Simulation summary

GeSi₂N₄ (space group Pm), biaxially strained by -2% in the (100) plane; RPBE; theoretical bandgap 3.99 eV
SnGe₂Si₃N₈ (space group C2), ε_biax = -2.4% in the (001) plane, all other strains zero; PET-OMat-S (machine-learned potential); strain energy per atom 20.45 meV/atom; mean in-plane normal stress in the tension-positive convention -12.69 GPa